[r2SCAN] Y6Bi3TeSe2 in C2/m, (010) surface, 6.4 Å film: mean distance to the closest neighbouring atom = 2.983 Å, film thickness (nucleus to nucleus) = 4.972 Å, minimum distance between any two atoms = 2.931 Å
[PBEsol] BaTlSb in P63mc: volume per atom = 37.2 Å³/atom